Calculated properties

## A-type La2O3, substitutional carbon on the oxygen site, spin magnetic moments of 1 and 0 μB in charge states +5 and +4, respectively, metastable in charge state +5
DD-r²SCAN results
remark: it has rearranged away from the named sites; one charge is never the lowest (negative U); an unsure charge correction; such barriers missed their lab check, and real ones can be far lower
Marcus barrier for electron capture in charge state +5: 1.96 eV

## bixbyite In2O3 [No. 206], substitutional bromine on the oxygen site, total magnetic moment 0 μB for q = +3 and 1 μB for q = +2
DD-r²SCAN results
remark: the host also self-traps holes; from an extrapolated curve; such barriers missed their lab check, and real ones can be far lower
Marcus activation energy for hole capture by the defect in charge state +2: 0.26 eV

## α-quartz SiO2, complex formed by substitutional carbon on the oxygen site and interstitial lithium, spin magnetic moments of 1 and 2 μB in charge states +2 and +1, respectively, metastable in charge state +1
DD-r²SCAN results
remark: one charge is never the lowest (negative U); the pair isn't bound at some charges; one vibration describes it poorly; the carrier changes its orbital on the way; such barriers missed their lab check, and real ones can be far lower
Marcus barrier for electron capture in charge state +2: 0.44 eV

## zinc blende ZnS [No. 216], sulfur vacancy defect, total magnetic moment 0 μB for q = +2 and 1 μB for q = +1
r²SCAN results
remark: one charge is never the lowest (negative U); such barriers missed their lab check, and real ones can be far lower
Marcus barrier for electron capture in charge state +2: 0.01 eV
classical barrier for hole capture at charge state +1 (configuration-coordinate diagram): 0.08 eV
Marcus activation energy for hole capture by the defect in charge state +1: 0.11 eV

## GaN, complex formed by substitutional silicon on the gallium site and a gallium vacancy defect, total magnetic moment 2 μB for q = 0 and 1 μB for q = -1
HSE results
remark: the spin is unsure; other motions may carry the capture; the carrier moves to other atoms on the way, and a lower barrier may exist; the carrier changes its orbital on the way; such barriers missed their lab check, and real ones can be far lower
Marcus activation energy for hole capture by the defect in charge state -1: 0.41 eV

## AlN, substitutional platinum on the aluminum site, total magnetic moment 2 μB for q = -1 and 1 μB for q = -2
HSE results
remark: such barriers missed their lab check, and real ones can be far lower
Marcus barrier for electron capture in charge state -1: 0.44 eV
Marcus activation energy for hole capture by the defect in charge state -2: 2.45 eV

## Ge, complex formed by a gallium substitutional and an indium substitutional, total magnetic moment 1 μB for q = -1 and 0 μB for q = -2
HSE results
remark: the pair isn't bound at some charges; from an extrapolated curve; such barriers missed their lab check, and real ones can be far lower
Marcus barrier for electron capture in charge state -1: 0.08 eV
classical barrier for hole capture at charge state -2 (configuration-coordinate diagram): 0.19 eV
Marcus activation energy for hole capture by the defect in charge state -2: 0.12 eV

## beta-Ga2O3, complex formed by substitutional sulfur on the oxygen site and a gallium vacancy defect, Ga site with 4 O neighbours at a mean 1.84 Å and O site with 3 Ga neighbours at a mean 1.91 Å, magnetic moment 0 μ_B at q = -1 and 1 μ_B at q = -2, metastable configuration at q = -1
HISS results
remark: the same atoms are lower as another defect; a lower electronic state was found; one charge is never the lowest (negative U); one vibration describes it poorly; from an extrapolated curve; such barriers missed their lab check, and real ones can be far lower
Marcus barrier for electron capture in charge state -1: 0.09 eV

## zinc-blende GaP [F-43m], As on Ga's site, net spin 0 μB at charge 0 and 1 μB at charge -1
DD-r²SCAN results
remark: other motions may carry the capture; the carrier changes its orbital on the way; from an extrapolated curve; such barriers missed their lab check, and real ones can be far lower
Marcus activation energy for hole capture by the defect in charge state -1: 1.15 eV

## alpha-Al2O3 [R-3c], Na on Al's site, net spin 1 μB at charge -1 and 0 μB at charge -2
DD-r²SCAN results
remark: such barriers missed their lab check, and real ones can be far lower
Marcus activation energy for hole capture by the defect in charge state -2: 0.14 eV

## cubic C [No. 227], interstitial boron, total magnetic moment 1 μB for q = 0 and 0 μB for q = -1
r²SCAN results
remark: the same atoms are lower as another defect; may be a broken-symmetry spin state; it has rearranged away from the named sites; other motions may carry the capture; such barriers missed their lab check, and real ones can be far lower
Marcus barrier for electron capture in charge state 0: 1.51 eV

## Si, complex formed by an indium substitutional and a tin substitutional, total magnetic moment 1 μB for q = 0 and 0 μB for q = -1
DD-r²SCAN results
remark: the pair isn't bound at some charges; such barriers missed their lab check, and real ones can be far lower
Marcus barrier for electron capture in charge state 0: 0.79 eV
Marcus activation energy for hole capture by the defect in charge state -1: 0.11 eV

## 4H-SiC [No. 186], complex formed by substitutional sulfur on the carbon site and a carbon vacancy defect, C_h–C_k site pair, M(q = +2) = 0 μ_B, M(q = +1) = 1 μ_B
DD-r²SCAN results
remark: such barriers missed their lab check, and real ones can be far lower
Marcus barrier for electron capture in charge state +2: 0.50 eV
classical barrier for hole capture at charge state +1 (configuration-coordinate diagram): 0.62 eV
Marcus activation energy for hole capture by the defect in charge state +1: 0.25 eV

## rutile (TiO2), substitutional platinum on the titanium site, total magnetic moment 0 μB for q = 0 and 1 μB for q = -1
r²SCAN results
remark: depends on the cell's size; the host also self-traps holes; from an extrapolated curve; such barriers missed their lab check, and real ones can be far lower
Marcus activation energy for hole capture by the defect in charge state -1: 1.34 eV

## zinc-blende AlAs [F-43m], Cr on Al's site, net spin 2 μB at charge +1 and 3 μB at charge 0
HSE results
remark: may be a broken-symmetry spin state; such barriers missed their lab check, and real ones can be far lower
Marcus activation energy for hole capture by the defect in charge state 0: 0.03 eV